Calculated properties

| Compound | Symmetry | System | Functional | Remark | Density of states within about 0.4 eV of the Fermi level [states/eV per atom] |
|---|---|---|---|---|---|
| Hf₂Nb₂CN₂ | C2 | B substituting for C, 1 of 5 replaced | PBEsol | doubtful: it relaxed to a cell whose proportions differ from the given one's by over 8% | 0.441 |